Computed values

2H-AlN, Ti_Al-Hf_Al, charge +1, spin 1/2, about Cs symmetry, nucleus: N with 2 Al at 1.88 Å, 1 Hf at 2.01 Å and 1 Ti at 2.08 Å, 2.08 Å from the atom with the most spin / r2SCAN on HSE06 geometries / ¹⁴N quadrupole coupling constant e²qQ/h: -1.11 MHz / Voronoi spin population of the atom: 0.043 electrons
Ga dangling bond with three N back-bonds plus an added Cl atom near the interface between SiO2 and the polar faces of Al0.25Ga0.75N, depth 0.6 Å in Al0.25Ga0.75N from interface 1 between metal-polar (0001) Al0.25Ga0.75N and SiO2 / HSE06 (remark: one site in one model; one charge is only metastable; a lower structure may be missing; the passivant also bonds to other atoms; the passivant doesn't stay bonded at the defect; the defect moves or rebonds away from this site; a nearby site is lower; a lower state of another sort isn't counted; this method missed its lab check) / thermodynamic charge transition level ε(0/-1) referenced to the Al0.25Ga0.75N valence band maximum: 4.26 eV / thermodynamic charge transition level ε(0/-2) referenced to the Al0.25Ga0.75N valence band maximum: 4.08 eV
wurtzite ZnO (P63mc), Tc on Zn's site, charge +2, spin 1/2, about Cs symmetry, nucleus: O with 3 Zn at 2.02 Å and 1 Tc at 2.09 Å, 2.09 Å from the atom with the most spin / DD-PBE0 on HSE06 geometries (remark: the ground state is unsure) / ¹⁷O quadrupole coupling constant: -2.09 MHz / Voronoi spin population of the atom: 0.032 electrons
W (No. 223), C trapped at a vacancy, the lowest of the inequivalent W sites, equilibrium vacancy concentration, 1 bar each of CH4 and H2, compound formation suppressed / PBEsol on rescaled r2SCAN geometries (remark: not checked against measurements) / common logarithm of the equilibrium C-to-host atom ratio in solid solution at 100 °C: -56.2 / common logarithm of the equilibrium C-to-host atom ratio in solid solution at 400 °C: -28.4 / common logarithm of the equilibrium C-to-host atom ratio in solid solution at 800 °C: -15.3
Ru(cymene)(tmm) adsorbed on Ru(0001) precovered with 1.9 tmm per nm², 1.59 nm² cell, cymene: p-cymene, tmm: trimethylenemethane / rev-vdW-DF2 (remark: this method missed its lab check on clean surfaces; it binds differently on the clean surface) / E_ads − E_ads(clean surface), positive if weaker: 0.81 eV
Zn-W co-doped Pbcn Hf0.5Zr0.5O2 (3.12 cat.% Zn, 3.12 cat.% W), fully relaxed, single Hf15Zr15ZnWO64 SQS / HSE06 on r2SCAN+rVV10 geometries (remark: not checked against measurements) / theoretical energy band gap (counting any defect levels): 4.3 eV
a shorted capacitor of polar (Pca21) HfO2 (001) between Mo(110) electrodes, 8 cation planes thick, bcc Mo strained to fit the film, abrupt single-domain model, polarization counted from cubic fluorite, with 1 O removed for each outermost cation at its top interface, polarized away from the top interface, planes counted from the interface that the polarization points away from / r2SCAN+rVV10 (remark: not checked against measurements) / Bader charge averaged over the cations in cation plane 7: 2.65 e / Bader charge averaged over the cations in cation plane 8: 2.28 e
HfO2/SiO2 on s-Si0.75Ge0.25(001) (pseudomorphic to Si), Si atom (bonded to 1 S at 2.11 Å, 2 Ge at 2.34 Å and 1 Si at 2.42 Å; bonded to the added S; 0.9 Å into the Si0.75Ge0.25 from the Si0.75Ge0.25/SiO2 interface at the channel's lower face) at a Si dangling bond (backed by two Ge and one Si) with added S (charge -1; 0.2 Å into the Si0.75Ge0.25 from the Si0.75Ge0.25/SiO2 interface at the channel's lower face) in a stack / r2SCAN ΔSCF on HSE06 geometries (remark: atoms' shifts narrowly missed their lab check; one small model of the interface; the alloy is an ordered stand-in; the frozen core made Si's shifts 12% too large in test molecules) / Si 2p core-level shift relative to the same atom in the defect-free structure: 0.31 eV
AlAs (F-43m), recoiling As atom, bonded to 4 Al, 144-atom cell at 0 K, kicked along [1 0.08 0.09], 55° from pointing at a bonded neighbour, on a line that passes 1.5 Å from the Al atom 4.5 Å ahead, one trajectory after a recoil of 14.3 eV / r2SCAN (remark: not checked against measurements) / stored energy of the relaxed damage: 7.83 eV
amorphous indium gallium oxide with an atomic In:Ga ratio of 1:2, O atom (bonded to 1 In and 2 Ga; 3.88 Å from the defect) at interstitial H (charge +1; as a hydroxyl; nearest metals Ga at 2.4 Å, In at 2.8 Å, Ga at 2.8 Å, In at 3.0 Å and Ga at 3.1 Å) / r2SCAN (remark: not checked against measurements; a learned potential made the glass; without the cell's charged background, about 0.2 eV higher per unit of positive charge; with the core hole its sign may differ) / ΔEB(O 1s, initial state) with respect to the pristine-film O average: 0.21 eV / initial-state chemical shift of the O 1s XPS binding energy from the same atom's defect-free value: 0.08 eV
rearranged form of amorphous SiO2 with free OH, then modified (added HCl: 4.1 per nm²), recoil ejection of SiCl2 from the surface, kick along the outward normal to the group SiCl2 as a whole, which has 2 Si-O bonds to the surface and whose Si lies 1.29 Å below the highest atom, 1.45 nm² cell at 0 K, one trajectory after a recoil of 32.21 eV / r2SCAN molecular dynamics (remark: a learned potential made the glass) / E_kin,⊥(SiCl2) at t = 6.83 fs: 29.38 eV / E_kin,⊥(SiCl2) at t = 13.76 fs: 24.90 eV / E_kin,⊥(SiCl2) at t = 20.9 fs: 20.76 eV / E_kin,⊥(SiCl2) at t = 29.68 fs: 17.61 eV / E_kin,⊥(SiCl2) at t = 37.76 fs: 15.98 eV / E_kin,⊥(SiCl2) at t = 47.78 fs: 14.84 eV
amorphous multicomponent oxide with In, Ga and Zn cations in a mole ratio of 5:1:6, In atom (bonded to 6 O; 2.72 Å from the defect) at interstitial H (charge -1; as a hydroxyl; nearest metals Zn at 2.4 Å, Zn at 2.4 Å, Zn at 2.4 Å, Ga at 2.6 Å and In at 2.7 Å) / r2SCAN (remark: such values missed their lab check, which had only other elements; a learned potential made the glass; it may ionize in a larger cell; metals trap two of the electrons, and in HSE06 such forms are almost never as stable as charge +1; includes a lasting rearrangement of the glass; the sign means little, as η is near 1) / ¹¹⁵In C_Q: -167 MHz / ηQ: 0.95
TiSi2 (titanium silicide) (No. 63), Co_Ti, chemical potentials bounded by the elemental phases or spontaneous vacancy formation, competing compounds not considered / PBEsol on r2SCAN geometries (remark: not checked against measurements) / defect formation energy of dissolved Co, Ti-rich chemical potentials, bulk Co reference: 2.37 eV / defect formation energy of dissolved Co, Si-rich chemical potentials, bulk Co reference: 0.35 eV
monoclinic ZrO2, Ga_Zr-Ga_Zr, q = -1, S = 1/2, approximately C1 symmetry / PBEsol on HSE06 geometries (remark: this charge is never the stable one) / net unpaired spin on all gallium atoms combined: -0.01 electrons / net unpaired spin on all oxygen atoms combined: 1.02 electrons / net unpaired spin on all zirconium atoms combined: -0.01 electrons
polar orthorhombic (Pca21) Hf0.5Zr0.5O2 with Ti on 12.5% of the cation sites, (001) film at 0% biaxial strain, one quasi-random Hf14Zr14Ti4O64 cell, uniform polarization reversal with oxygen crossing the cation planes, through Pbcm / r2SCAN (remark: the same calculation in r2SCAN+rVV10 missed its lab check; real films switch at far lower fields) / intrinsic coercive field from the maximum slope of the switching path, forward: 14.3 MV/cm / backward intrinsic coercive field (maximum-slope estimate from the switching path): 14.3 MV/cm
wurtzite InN (No. 186), C_In, 1×10²⁰ cm⁻³ defects in the +1 charge state, C displaced from the lattice site on relaxation, without phonon–carrier scattering / r2SCAN + T-matrix and Boltzmann transport (remark: this method missed its lab check on dopants that give free carriers; the defect's scattering is probably a little low) / average phonon-defect scattering rate at 0.5 THz due to force-constant changes only: 0.20 ns⁻¹ / average phonon-defect scattering rate at 1 THz due to force-constant changes only: 6.7 ns⁻¹ / average phonon-defect scattering rate at 1.5 THz due to force-constant changes only: 120 ns⁻¹ / average phonon-defect scattering rate at 2 THz due to force-constant changes only: 59 ns⁻¹ / average phonon-defect scattering rate at 3 THz due to force-constant changes only: 97 ns⁻¹ / average phonon-defect scattering rate at 4 THz due to force-constant changes only: 110 ns⁻¹
alpha-quartz GeO2 (No. 152), B_Ge, M_tot = 2 μ_B at q = +1, M_tot = 1 μ_B at q = 0, metastable state at q = +1 / DD-r2SCAN (remark: the same atoms are lower as another defect; the carrier changes its orbital on the way; such barriers missed their lab check, and real ones can be far lower) / Marcus barrier for hole capture in charge state 0: 0.00 eV
the aqueous cleavage of the Ge-H bond of Ge(GeH3)(SiH3)2-H (a cluster model of SiGe) by water, 3 further explicit waters, in pure water, direct path with no adduct / PBE0-D3(BJ)/SMD//B3LYP-D4 (remark: this method missed its lab check; the change with temperature is unreliable; ωB97M-V's barriers for Ge and SiGe are far above those from measured etch rates) / log10 of the Eyring rate constant per bond (s⁻¹) in pure water at 80 °C: -15.6 / log10 of the Eyring rate constant per bond (s⁻¹) in pure water at 160 °C: -11.6
intermediate along the aqueous pathway breaking the Si-C bond of Si(OH)3-CH3 (cluster model for an organosilicate low-k dielectric) by HF2⁻, 1 further explicit water, etchant at 1 mol/L, associative path; at this point: adduct / B3LYP-D4/C-PCM / d(Si–C) for the bond to the leaving group: 1.873 Å / new-bond length d(Si–F): 1.770 Å / angle between the newly formed bond and the leaving-group bond: 91 degrees
one adsorbed H atom on an Rh(100) substrate / transition-state theory on r2SCAN+rVV10 (remark: this method missed its lab check on barriers; the program warned about an electronic state; only a scale, as the barrier is under 3 kT) / rate constant k_hop(25 °C) per path, easiest direction: 5.3e+12 s⁻¹ / rate constant k_hop(100 °C) per path, easiest direction: 6.1e+12 s⁻¹ / rate constant k_hop(250 °C) per path, easiest direction: 7.5e+12 s⁻¹ / rate constant k_hop(400 °C) per path, easiest direction: 8.7e+12 s⁻¹
monoclinic HfO2 (P21/c), Y on Hf's site next to interstitial Cu, charge -2, atom: Y with 7 O at 2.15 to 2.36 Å, part of the defect / r2SCAN ΔSCF (remark: such values missed their lab check, which had only other elements) / Y 3d core-level shift with respect to Y_Hf in the -1 charge state: -0.10 eV / initial-state component of the Y 3d XPS chemical shift, referenced to yttrium substituting for hafnium in the -1 charge state: 0.00 eV / Y 3d XPS shift due to final-state effects (referenced to yttrium substituting for hafnium in the -1 charge state): -0.10 eV
zinc-blende GaAs (No. 216), W_i, charge +3, spin 3/2, about Td symmetry, nucleus: As with 4 Ga at 2.45 to 2.47 Å, 6.33 Å from the atom with the most spin, mean of 24 alike / HSE06 (remark: the isotropic part lacks core polarization; in a test radical the isotropic part was over 25% off the all-electron value) / ⁷⁵As A-tensor principal value closest to zero: 0.08 MHz / ⁷⁵As hyperfine principal component A2 (ordered by magnitude): 0.12 MHz / largest-magnitude principal value of the ⁷⁵As hyperfine tensor: 1.02 MHz
bixbyite In2O3 (Ia-3), Tc on In's site, charge +2, spin 1, on the In site with 6 O at a mean 2.19 Å, about C2 symmetry, nucleus: In with 6 O at 2.12 to 2.36 Å, 3.87 Å from the atom with the most spin, mean of 2 alike / r2SCAN on HSE06 geometries (remark: the isotropic part lacks core polarization) / isotropic hyperfine coupling constant a_iso for ¹¹⁵In: 13.9 MHz / ¹¹⁵In anisotropic HF coupling A_aniso (A∥ = A_iso + 2A_aniso): 1.04 MHz
N segregant at the coincidence interface between Mo(110) and β-Si3N4(0001), 1.05 nm² of interface per solute atom, surface cell ratio 15:2, relative rotation 19.5°, residual Si3N4 strain 3.6% / 1.5% / RPBE (remark: the same calculation in r2SCAN missed its lab check; an idealized interface, with no sites tried inside the Si3N4; the fracture surfaces are metastable; the parted face has a broken bond, near which the guest sits; includes a transfer of charge that parted faces wouldn't have) / Rice-Wang change in work of separation per solute atom, solute on the Si3N4 fracture surface (negative if embrittling): 0.77 eV
BP (F-43m) with Sn replacing 1.56% of the B atoms (6.7×10²⁰ cm⁻³), neutral dopants on a regular lattice, r2SCAN cell of the dopant-free crystal, SOC off / HSE06 on r2SCAN geometries (remark: not checked against measurements) / Fermi level position above the CBM (pristine host, same electron density, compensating jellium): 0.201 eV
diamond cubic Si (No. 227), S_Si-Ge_Si, charge +1, spin 1/2, about C3v symmetry, nucleus: Si with 4 Si at 2.35 to 2.36 Å, 5.76 Å from the atom with the most spin, mean of 3 alike / HSE06 (remark: the isotropic part lacks core polarization) / smallest-magnitude principal value of the ²⁹Si hyperfine tensor: -26.4 MHz / intermediate-magnitude principal value of the ²⁹Si hyperfine tensor: -26.9 MHz / largest-magnitude principal component of A(²⁹Si): -31.5 MHz
gaseous As(NEt2)2(OH)⁻, doublet, anion of: bis(diethylamino)(hydroxy)arsine / ωB97X-D3(BJ) (remark: the ion is at best metastable) / E_ZPE: 7.885 eV
ScAl (Pm-3m), Nb migration by the vacancy mechanism, on Sc's site, paired with a vacancy of Sc / RPBE on r2SCAN geometries (remark: the same calculation in r2SCAN missed its lab check; the whole cell distorts, so it may depend on the cell's size) / activation energy of diffusion at a fixed vacancy concentration: 1.30 eV
bare GaN(10-10), reaction ZnEt2 → ZnEt* + Et* (dissociative adsorption), cell area 0.99 nm² / rev-vdW-DF2//r2SCAN+rVV10 (remark: not checked against measurements) / energy of reaction from isolated reactants to product: -2.47 eV / ΔE from the isolated reactants to the product at the lowest-energy site found: -2.52 eV
the reaction CH2OH* → CHOH* + H* on Si-terminated ZrSi2(021) (axes c < a < b) / RPBE//rev-vdW-DF2 / activation barrier relative to the adsorbed reactant: 1.33 eV
amorphous indium gallium oxide with an atomic In:Ga ratio of 2:1, O atom (bonded to 4 In; 2.63 Å from the defect) at an O vacancy (charge 0; the missing O was bonded to 4 In; nearest metals In at 1.6 Å, In at 2.2 Å, In at 2.2 Å, In at 2.6 Å and In at 3.6 Å) / LAK on r2SCAN geometries (remark: such values missed their lab check; a learned potential made the glass) / ¹⁷O C_Q: -1.47 MHz
alpha-As2Te3 (C2/m), Ni on As's site, on the 4i site with 6 Te neighbours at a mean 2.88 Å / r2SCAN+rVV10 with HSE06 band edges (remark: a charge may not be stable; this method missed its lab check on levels) / ZPL energy for hole capture by the -1 charge state: 0.43 eV / E_rel (h⁺ capture at q = -1): 0.23 eV / average phonon energy for hole capture in charge state -1: 10 meV / lower bound on the Huang–Rhys factor S for hole capture in charge state -1: 23.6 / classical hole capture barrier from the configuration coordinate diagram (initial charge -1): 0.05 eV